{"compound": "rhombohedral RbCrSe2", "space_group": "R3m", "system": "neutral Se vacancy (VSe) (site 2 of 2), relative to the pure elements, supercell of 28 atoms", "method": "HSE06", "remark": "doubtful: it includes the strain energy of another functional's geometry", "formation energy [eV]": 2.77}
{"compound": "tetragonal AlSb (100)", "space_group": "P42/mnm", "system": "film thickness 11.2 Å", "method": "BLYP", "ionization potential [eV]": 4.72, "experiment": "AlSb (phase not stated): ionisation energy 5.22 eV (photothreshold)"}
{"compound": "high-pressure clinoenstatite (MgSiO3)", "space_group": "C2/c", "system": "C substituting for O (4-fold site), 1 in 24", "method": "HSE06", "calculated widest gap near the Fermi level [eV]": 3.563, "calculated gap between filled and empty levels [eV]": 3.563, "net spin moment of the cell [μB]": 2, "largest spin moment on one atom [μB]": 0.964, "experiment": "undoped MgSiO3 (enstatite, Pbca): band gap 8.8 eV (300 K, normal-incidence specular reflectance)"}
{"compound": "SrZn2GeSi", "space_group": "I4mm", "system": "neutral Si vacancy, 25-atom cell", "method": "r²SCAN", "density of states within about 0.4 eV of the Fermi level [states/eV per atom]": 0.218}
{"compound": "Pt3Sn2SeS9", "space_group": "Cm", "method": "rev-vdW-DF2", "formation energy [eV per atom]": -0.49}
{"compound": "monoclinic AgSbSe3", "space_group": "C2/m", "method": "r²SCAN", "lattice constant a [Å]": 14.83, "lattice constant b [Å]": 3.943, "lattice constant c [Å]": 10.09, "density [g/cm³]": 5.635, "mean distance to the nearest neighbour [Å]": 2.622, "β of the conventional cell [°]": 111.4}
{"compound": "YSc2Te4", "space_group": "C2/m", "method": "PBEsol", "density of states within about 0.2 eV of the Fermi level [states/eV per atom]": 0.501, "shear modulus (Hill average) [GPa]": 24.65, "Young's modulus (Hill average) [GPa]": 62.71, "Poisson's ratio (Hill average)": 0.272, "longitudinal speed of sound in a polycrystal [km/s]": 3.765, "transverse speed of sound in a polycrystal [km/s]": 2.107}
{"compound": "Hf2S", "space_group": "P63/mmc", "system": "B substituting for S, 1 in 8", "method": "OFR2", "density of states within about 0.4 eV of the Fermi level [states/eV per atom]": 0.417}
{"compound": "hexagonal InBi (11-20)", "space_group": "P-6m2", "system": "film thickness 15.4 Å", "method": "HSE06", "work function [eV]": 3.79}
{"compound": "tetragonal BaCo2P4", "space_group": "I4/mmm", "system": "Co-site Fe (FeCo), 1/8 substitution", "method": "HSE06", "remark": "doubtful: it includes the strain energy of another functional's geometry", "substitution energy [eV]": 0.74}
{"compound": "tetragonal FrLiHgSe2 (100)", "space_group": "I-4m2", "system": "film thickness 6.6 Å", "method": "HSE06", "calculated band gap [eV]": 1.76}
{"compound": "delafossite CuGaO2", "system": "Cu-site Zr (ZrCu), x_Zr = 25%", "method": "PBEsol+SOC", "remark": "doubtful: the moment doesn't fit the electron count, so bands are partly filled on this k-mesh", "net spin moment of the cell [μB]": 1.119, "largest spin moment on one atom [μB]": 0.469, "largest orbital moment on one atom, in size [μB]": 0.054}
{"compound": "orthorhombic CN", "space_group": "Pnnm", "method": "HSE06", "calculated smallest direct gap [eV]": 6.068}
{"compound": "beta-GaSe", "system": "Ga-site Ni (NiGa), 1/16 substitution", "method": "rVV10", "net spin moment of the cell [μB]": 1.062, "largest spin moment on one atom [μB]": 0.684}
{"compound": "monoclinic LiCrP2O7", "space_group": "P21", "method": "r²SCAN+rVV10", "largest spin moment on one atom [μB]": 2.559}
{"compound": "rhombohedral PdNiCu2 (11-20)", "space_group": "R-3m", "system": "film thickness 7.8 Å", "method": "HSEsol", "calculated band gap [eV]": 0.00}
{"compound": "ZrWSi", "system": "(001) film, about 8 Å thick (on the ordered crystal's own axes), with Ti for the outermost Zr", "method": "PBEsol", "work function [eV]": 4.53}
{"compound": "monoclinic Ca3Pd2Sn3 (010)", "space_group": "C2/m", "system": "film thickness 6.9 Å", "method": "PBEsol", "work function [eV]": 3.85}
{"compound": "cubic TiTaMoRh", "space_group": "F-43m", "system": "Mo-site Cr (CrMo), 1/8 substitution", "method": "HSE06", "density of states within about 0.4 eV of the Fermi level [states/eV per atom]": 0.331}
{"compound": "tetragonal Mg2AgAlSe4", "space_group": "I-42m", "method": "PBEsol", "bulk modulus [GPa]": 54}
{"compound": "tetragonal Ag2CdSiS4 (100)", "space_group": "I-42m", "system": "film thickness 8.3 Å", "method": "PBEsol", "ionization potential [eV]": 5.83}
{"compound": "Al7P5As2", "space_group": "Cm", "system": "neutral Al vacancy (site 1 of 7), 42-atom cell", "method": "PBEsol+D3(BJ)", "remark": "doubtful: the moment doesn't fit the electron count, so bands are partly filled on this k-mesh", "net spin moment of the cell [μB]": 2.306, "largest spin moment on one atom [μB]": 0.199}
{"compound": "monoclinic MgLi2SiSe3S", "space_group": "Cm", "method": "HSE06", "volume [Å³ per atom]": 22.4}
{"compound": "cubic Nb3Au", "space_group": "Pm-3n", "system": "Au-site Sc (ScAu), 1/8 substitution", "method": "BEEF-vdW", "density of states within about 0.4 eV of the Fermi level [states/eV per atom]": 1.167}
{"compound": "V5Mn6Al", "space_group": "Immm", "system": "neutral Mn vacancy (next to 2 Al, 6 Mn and 6 V), 24-atom cell", "method": "PBEsol", "density of states within about 0.4 eV of the Fermi level [states/eV per atom]": 0.746, "spin polarisation near the Fermi level [%]": -22.71, "net spin moment of the cell [μB]": 3.525, "largest spin moment on one atom [μB]": 0.814}
{"compound": "Y3PtAuAgIn3", "space_group": "P3", "method": "r²SCAN+D3(BJ)-ATM", "density of states within about 0.4 eV of the Fermi level [states/eV per atom]": 0.391}
{"compound": "Ti2FeIr2PdGa2", "space_group": "P-4m2", "method": "BLYP", "density of states within about 0.4 eV of the Fermi level [states/eV per atom]": 0.444}
{"compound": "tetragonal Y2Sc2Ge2N (100)", "space_group": "I4/mmm", "system": "film thickness 8.5 Å", "method": "HSE06", "calculated band gap [eV]": 0.00}
{"compound": "hexagonal TaWS4", "space_group": "P-6m2", "system": "W-site Cr (CrW), 1/4 substitution", "method": "vdW-DF-cx", "density of states within about 0.4 eV of the Fermi level [states/eV per atom]": 0.351}
{"compound": "trigonal Pd2Si", "space_group": "P31m", "system": "Pd-site Ni (NiPd) (4-fold site), 1/18 substitution", "method": "LDA", "remark": "doubtful: it includes the strain energy of another functional's geometry", "substitution energy [eV]": 0.24}
{"compound": "tetragonal Sr2AlBiO6 (100)", "space_group": "I4/m", "system": "film thickness 5.6 Å", "method": "PBEsol", "surface energy [J/m²]": 0.96}
{"compound": "rhombohedral FrLuSe2", "space_group": "R-3m", "method": "PET-MAD-S 1.6+D3(BJ) (machine-learned potential)", "remark": "without LO-TO splitting", "highest zone-center phonon frequency [cm⁻¹]": 162}